Re on the Pb site in galena (lead monosulfide) (Fm-3m, cubic) was studied in HSE06 hybrid DFT (remark: this charge state isn't settled), where its shortest Re–S separation, defect charge +2 equals 2.44 Å and its Re off-site displacement, q = +2 equals 0.01 Å.